Co$_{2}$Ga$_{3}$ in P$\bar{3}$m1, No. 164 was studied in MS2, where its electronic density of states near the Fermi level (within about 0.2 eV) equals 0.824 states/eV per atom.
Ta$_{3}$B$_{4}$ in Immm, No. 71 (+1.5% [100]/[001] shear strain) was studied in PBEsol, where its electronic density of states near the Fermi level (within about 0.2 eV) equals 0.260 states/eV per atom, its strain energy E$_{s}$ equals 1.532 meV atom⁻¹ and its τ equals 3.196 GPa.
Y2Os2CGe2 in C2/m was studied in LDA, where its electronic density of states near the Fermi level (within about 0.2 eV) equals 0.356 states/eV per atom.
ZrZnPbAl in Pmmm, No. 47 ((001) biaxial strain, ε$_{∥}$ = -2.4%, ε$_{⊥}$ = 0) was studied in r2SCAN, where its electronic density of states near the Fermi level (within about 0.2 eV) equals 0.400 states/eV per atom, its strain energy E$_{s}$ equals 14.53 meV atom⁻¹ and its average in-plane stress (tensile positive) equals -5.210 GPa.
MgZn$_{4}$Se$_{2}$Te$_{3}$ in C2/m, No. 12 (at 1.5 GPa) was studied in PBEsol, where its electronic density of states near the Fermi level (within about 0.2 eV) equals 0.299 states/eV per atom.
Within r2SCAN, BaIrGeO6 in P312 is found to have an electronic density of states near the Fermi level (within about 0.2 eV) of 0.180 states/eV per atom, a spin polarization around the Fermi energy of 79.95 % and a largest atomic spin magnetic moment of 1.535 Bohr magnetons.
Within MGGAC, PtZn2Ge in P63/mmc (+3% biaxial strain in the (0001) plane, other dimensions held) is found to have an electronic density of states near the Fermi level (within about 0.2 eV) of 0.167 states/eV per atom.
Zr2Pt2GaAl in P-6m2 (+6.75% shear strain between [1-100] and [0001]) was studied in HSE06, where its electronic density of states near the Fermi level (within about 0.2 eV) equals 0.466 states/eV per atom.
Co$_{2}$N in P$\bar{3}$1m, No. 162 was studied in MGGAC, where its electronic density of states near the Fermi level (within about 0.2 eV) equals 0.877 states/eV per atom.
Within PBEsol, MnCo3Pt2Ni2 in P-4m2 is found to have an electronic density of states near the Fermi level (within about 0.2 eV) of 1.073 states/eV per atom, a spin polarization around the Fermi energy of -23.91 % and a largest atomic spin magnetic moment of 3.295 Bohr magnetons.
RhPdO$_{2}$ delafossite (-2.4% strain applied along the [0001] axis) was studied in LAK, where its electronic density of states near the Fermi level (within about 0.2 eV) equals 0.140 states/eV per atom.
Within r2SCAN, InSbSe$_{2}$ in C2/c, No. 15 is found to have an electronic density of states near the Fermi level (within about 0.2 eV) of 0.204 states/eV per atom.